Relaxed structures from a DFT study of HCOOH adsorbed on Ir(211) precovered with 1.8 CH2CHCH2 per nm²

They can include metastable forms and reference structures, such as a clean host or a free molecule. Learned potentials proposed many of the starting structures, and made any amorphous part.

A slab (C7H12Ir72O2), relaxed in rev-vdW-DF2 with the first 36 atoms held:
93
Lattice="10.5678 0 0 -2.1136 10.3543 0 0 0 25" pbc="T T F"
Ir 9.511 0.863 6
Ir 7.397 2.589 6
Ir 5.284 4.314 6
Ir 3.17 6.04 6
Ir 1.057 7.766 6
Ir -1.057 9.492 6
Ir 3.523 0 6.788
Ir 1.409 1.726 6.788
Ir -0.705 3.451 6.788
Ir 7.75 5.177 6.788
Ir 5.636 6.903 6.788
Ir 3.523 8.629 6.788
Ir 5.988 0.863 7.575
Ir 3.875 2.589 7.575
Ir 1.761 4.314 7.575
Ir -0.352 6.04 7.575
Ir 8.102 7.766 7.575
Ir 5.988 9.492 7.575
Ir 0 0 8.363
Ir 8.454 1.726 8.363
Ir 6.341 3.451 8.363
Ir 4.227 5.177 8.363
Ir 2.114 6.903 8.363
Ir 0 8.629 8.363
Ir 2.466 0.863 9.151
Ir 0.352 2.589 9.151
Ir 8.806 4.314 9.151
Ir 6.693 6.04 9.151
Ir 4.579 7.766 9.151
Ir 2.466 9.492 9.151
Ir 7.045 0 9.938
Ir 4.932 1.726 9.938
Ir 2.818 3.451 9.938
Ir 0.705 5.177 9.938
Ir -1.409 6.903 9.938
Ir 7.045 8.629 9.938
Ir 9.492 0.845 10.715
Ir 7.388 2.565 10.716
Ir 5.27 4.293 10.716
Ir 3.152 6.019 10.712
Ir 1.042 7.741 10.716
Ir -1.072 9.471 10.719
Ir 1.396 1.708 11.457
Ir 9.851 3.43 11.459
Ir 7.74 5.159 11.457
Ir 5.618 6.879 11.455
Ir 3.508 8.61 11.458
Ir 1.396 10.328 11.458
Ir 5.977 0.884 12.283
Ir 3.889 2.599 12.27
Ir 1.765 4.332 12.292
Ir -0.339 6.047 12.31
Ir 8.112 7.782 12.278
Ir 6.012 9.489 12.282
Ir 0.011 0.016 13.122
Ir 8.465 1.74 13.149
Ir 6.355 3.459 13.12
Ir 4.234 5.182 13.127
Ir 0.006 8.637 13.134
Ir 2.128 6.909 13.153
Ir 2.464 0.843 13.769
Ir 0.352 2.57 13.78
Ir 8.793 4.294 13.778
Ir 6.677 6.018 13.763
Ir 4.577 7.746 13.775
Ir 2.458 9.462 13.77
Ir 2.779 3.35 14.533
Ir 0.679 5.135 14.546
Ir 9.082 6.822 14.54
Ir 4.879 10.275 14.486
Ir 4.925 1.673 14.574
Ir 6.983 8.613 14.575
H 2.15 7.04 15.606
C 4.855 2.913 16.422
H 5.77 3.513 16.374
H 8.262 10.154 16.402
C 3.582 3.653 16.455
C -1.322 7.539 16.51
C 7.48 9.393 16.498
H 3.722 4.732 16.609
O 2.225 7.103 16.629
C 7.87 8.022 16.627
H -0.553 8.324 16.555
C 4.975 1.522 16.722
O 0.88 5.264 16.662
H 7.141 7.319 17.043
H 6.586 9.722 17.035
H 4.102 0.973 17.09
H 5.935 1.15 17.088
H 2.826 3.231 17.139
C 1.554 6.152 17.214
H -1.096 6.68 17.154
H 1.619 6.178 18.311

A slab (C7H12Ir72O2), relaxed in rev-vdW-DF2 with the first 36 atoms held:
93
Lattice="10.5678 0 0 -2.1136 10.3543 0 0 0 25" pbc="T T F"
Ir 9.511 0.863 6
Ir 7.397 2.589 6
Ir 5.284 4.314 6
Ir 3.17 6.04 6
Ir 1.057 7.766 6
Ir -1.057 9.492 6
Ir 3.523 0 6.788
Ir 1.409 1.726 6.788
Ir -0.705 3.451 6.788
Ir 7.75 5.177 6.788
Ir 5.636 6.903 6.788
Ir 3.523 8.629 6.788
Ir 5.988 0.863 7.575
Ir 3.875 2.589 7.575
Ir 1.761 4.314 7.575
Ir -0.352 6.04 7.575
Ir 8.102 7.766 7.575
Ir 5.988 9.492 7.575
Ir 0 0 8.363
Ir 8.454 1.726 8.363
Ir 6.341 3.451 8.363
Ir 4.227 5.177 8.363
Ir 2.114 6.903 8.363
Ir 0 8.629 8.363
Ir 2.466 0.863 9.151
Ir 0.352 2.589 9.151
Ir 8.806 4.314 9.151
Ir 6.693 6.04 9.151
Ir 4.579 7.766 9.151
Ir 2.466 9.492 9.151
Ir 7.045 0 9.938
Ir 4.932 1.726 9.938
Ir 2.818 3.451 9.938
Ir 0.705 5.177 9.938
Ir -1.409 6.903 9.938
Ir 7.045 8.629 9.938
Ir 9.494 0.841 10.715
Ir 7.38 2.568 10.711
Ir 5.264 4.294 10.715
Ir 3.154 6.022 10.719
Ir 1.043 7.746 10.709
Ir -1.077 9.467 10.713
Ir 1.389 1.71 11.461
Ir 9.852 3.431 11.46
Ir 7.732 5.156 11.453
Ir 5.622 6.886 11.459
Ir 3.507 8.611 11.46
Ir 1.393 10.337 11.46
Ir 6.016 0.875 12.298
Ir 3.878 2.604 12.272
Ir 1.787 4.314 12.296
Ir -0.335 6.054 12.267
Ir 8.108 7.78 12.315
Ir 6 9.499 12.278
Ir 0.008 0.009 13.118
Ir 8.458 1.735 13.124
Ir 6.342 3.467 13.122
Ir 4.236 5.186 13.125
Ir 2.117 6.912 13.134
Ir 0.012 8.648 13.104
Ir 2.445 0.858 13.774
Ir 0.326 2.562 13.781
Ir 8.78 4.292 13.766
Ir 6.69 6.038 13.776
Ir 4.559 7.743 13.771
Ir 2.454 9.49 13.784
Ir 4.853 1.661 14.535
Ir 0.596 5.117 14.53
Ir 9.121 6.83 14.542
Ir 2.775 3.424 14.585
Ir 7.018 8.57 14.569
Ir 4.864 10.288 14.55
H 1.924 7.465 16.092
O -0.535 7.119 16.289
C 5.051 2.495 16.45
C 4.051 3.571 16.432
H 4.425 4.6 16.391
C 0.485 6.211 16.357
H 8.247 10.18 16.357
C 7.641 0.384 16.492
H 8.288 1.272 16.47
C 7.628 9.281 16.472
H 6.083 2.844 16.584
C 6.214 9.462 16.627
C 2.674 3.367 16.738
O 1.699 6.758 16.739
H 0.244 5.374 17.049
H 8.109 8.471 17.026
H 6.765 0.505 17.138
H 4.803 1.668 17.134
H 2.349 2.381 17.086
H 2.116 4.211 17.141
H 5.64 8.64 17.062

A slab (C7H12Ir72O2), relaxed in rev-vdW-DF2 with the first 36 atoms held:
93
Lattice="10.5678 0 0 -2.1136 10.3543 0 0 0 25" pbc="T T F"
Ir 9.511 0.863 6
Ir 7.397 2.589 6
Ir 5.284 4.314 6
Ir 3.17 6.04 6
Ir 1.057 7.766 6
Ir -1.057 9.492 6
Ir 3.523 0 6.788
Ir 1.409 1.726 6.788
Ir -0.705 3.451 6.788
Ir 7.75 5.177 6.788
Ir 5.636 6.903 6.788
Ir 3.523 8.629 6.788
Ir 5.988 0.863 7.575
Ir 3.875 2.589 7.575
Ir 1.761 4.314 7.575
Ir -0.352 6.04 7.575
Ir 8.102 7.766 7.575
Ir 5.988 9.492 7.575
Ir 0 0 8.363
Ir 8.454 1.726 8.363
Ir 6.341 3.451 8.363
Ir 4.227 5.177 8.363
Ir 2.114 6.903 8.363
Ir 0 8.629 8.363
Ir 2.466 0.863 9.151
Ir 0.352 2.589 9.151
Ir 8.806 4.314 9.151
Ir 6.693 6.04 9.151
Ir 4.579 7.766 9.151
Ir 2.466 9.492 9.151
Ir 7.045 0 9.938
Ir 4.932 1.726 9.938
Ir 2.818 3.451 9.938
Ir 0.705 5.177 9.938
Ir -1.409 6.903 9.938
Ir 7.045 8.629 9.938
Ir 9.491 0.847 10.72
Ir 7.386 2.566 10.72
Ir 5.269 4.294 10.717
Ir 3.151 6.02 10.713
Ir 1.041 7.743 10.713
Ir -1.074 9.473 10.717
Ir 1.395 1.712 11.456
Ir 9.848 3.432 11.462
Ir 7.739 5.161 11.456
Ir 5.615 6.882 11.456
Ir 3.508 8.611 11.459
Ir 1.393 10.329 11.456
Ir 5.981 0.883 12.291
Ir 3.89 2.602 12.271
Ir 1.761 4.332 12.293
Ir -0.335 6.043 12.293
Ir 8.112 7.783 12.271
Ir 6.01 9.488 12.291
Ir 0.015 0.017 13.124
Ir 6.355 3.47 13.124
Ir 4.233 5.182 13.129
Ir 0.005 8.635 13.129
Ir 8.465 1.739 13.156
Ir 2.117 6.907 13.151
Ir 2.463 0.843 13.768
Ir 0.35 2.572 13.781
Ir 8.791 4.308 13.781
Ir 6.674 6.034 13.768
Ir 4.555 7.744 13.77
Ir 2.45 9.462 13.77
Ir 2.775 3.352 14.534
Ir 0.672 5.137 14.545
Ir 9.071 6.839 14.534
Ir 4.866 10.274 14.489
Ir 4.923 1.676 14.575
Ir 6.999 8.612 14.576
H 2.195 6.992 15.61
C 4.837 2.916 16.429
H 5.75 3.519 16.384
C 8.249 8.773 16.424
H -1.893 9.781 16.363
C 3.562 3.652 16.463
C -1.36 7.658 16.468
H 3.698 4.729 16.626
O 2.256 7.062 16.633
H -0.328 7.991 16.639
C 4.963 1.524 16.724
O 0.811 5.299 16.662
C 6.859 8.647 16.726
H 4.092 0.97 17.089
H 5.924 1.157 17.093
H 2.807 3.223 17.142
H 8.92 6.835 17.143
H 6.475 7.694 17.104
H 6.325 9.53 17.087
C 1.518 6.158 17.216
H 1.558 6.2 18.315

A slab (C7H12Ir72O2), relaxed in rev-vdW-DF2 with the first 36 atoms held:
93
Lattice="10.5678 0 0 -2.1136 10.3543 0 0 0 25" pbc="T T F"
Ir 9.511 0.863 6
Ir 7.397 2.589 6
Ir 5.284 4.314 6
Ir 3.17 6.04 6
Ir 1.057 7.766 6
Ir -1.057 9.492 6
Ir 3.523 0 6.788
Ir 1.409 1.726 6.788
Ir -0.705 3.451 6.788
Ir 7.75 5.177 6.788
Ir 5.636 6.903 6.788
Ir 3.523 8.629 6.788
Ir 5.988 0.863 7.575
Ir 3.875 2.589 7.575
Ir 1.761 4.314 7.575
Ir -0.352 6.04 7.575
Ir 8.102 7.766 7.575
Ir 5.988 9.492 7.575
Ir 0 0 8.363
Ir 8.454 1.726 8.363
Ir 6.341 3.451 8.363
Ir 4.227 5.177 8.363
Ir 2.114 6.903 8.363
Ir 0 8.629 8.363
Ir 2.466 0.863 9.151
Ir 0.352 2.589 9.151
Ir 8.806 4.314 9.151
Ir 6.693 6.04 9.151
Ir 4.579 7.766 9.151
Ir 2.466 9.492 9.151
Ir 7.045 0 9.938
Ir 4.932 1.726 9.938
Ir 2.818 3.451 9.938
Ir 0.705 5.177 9.938
Ir -1.409 6.903 9.938
Ir 7.045 8.629 9.938
Ir 9.492 0.843 10.715
Ir 7.381 2.562 10.72
Ir 5.268 4.291 10.716
Ir 3.154 6.024 10.711
Ir 1.043 7.747 10.706
Ir -1.076 9.47 10.712
Ir 1.392 1.706 11.458
Ir 9.855 3.435 11.456
Ir 7.733 5.153 11.455
Ir 5.621 6.883 11.457
Ir 3.508 8.617 11.459
Ir 1.395 10.336 11.463
Ir 6.002 0.868 12.332
Ir 3.89 2.598 12.282
Ir 1.791 4.32 12.288
Ir -0.342 6.052 12.26
Ir 8.126 7.774 12.296
Ir 5.993 9.507 12.272
Ir 0.001 0.008 13.118
Ir 8.472 1.739 13.134
Ir 6.353 3.464 13.113
Ir 4.233 5.186 13.116
Ir 2.12 6.915 13.128
Ir 0.004 8.637 13.104
Ir 2.452 0.851 13.773
Ir 0.338 2.563 13.782
Ir 8.789 4.291 13.768
Ir 6.701 6.046 13.776
Ir 4.558 7.739 13.765
Ir 2.432 9.475 13.78
Ir 0.616 5.131 14.536
Ir 9.118 6.828 14.549
Ir 6.967 8.558 14.527
Ir 4.898 1.685 14.559
Ir 2.729 3.411 14.56
Ir 4.891 10.276 14.589
H 1.876 7.584 16.001
H 5.984 3.572 16.179
C 0.518 6.264 16.346
O -0.544 7.126 16.287
C 5.427 2.646 16.364
H 3.908 4.959 16.409
C 7.165 9.373 16.447
C 3.302 4.048 16.481
H 8.142 9.866 16.536
C 6.008 10.288 16.524
C 4.007 2.792 16.592
H 8.327 0.998 16.689
O 1.712 6.882 16.674
C 4.677 9.799 16.689
H 4.535 8.725 16.845
H 5.958 1.95 17.019
H 3.484 1.966 17.084
H 2.422 4.164 17.119
H 0.338 5.439 17.069
H 7.098 8.499 17.116
H 6.033 0.065 17.168
